DFT results

Within PBEsol, SrCaRu$_{2}$O$_{6}$ (No. 121) is found to have a DOS within ~0.2 eV of E$_{F}$ of 0.849 states/eV per atom.
Ge$_{2}$SbGaTe$_{5}$ (No. 156) was studied in LDA, where its DOS within ~0.2 eV of E$_{F}$ equals 0.300 states/eV per atom.
Pd$_{6}$GeSi$_{2}$ (No. 174) (-2.25% uniaxial strain along [0001]) was studied in rev-vdW-DF2, where its DOS within ~0.2 eV of E$_{F}$ equals 0.220 states/eV per atom.
Cu$_{2}$TlTe$_{2}$ (No. 139) was studied in PBE, where its DOS within ~0.2 eV of E$_{F}$ equals 0.349 states/eV per atom.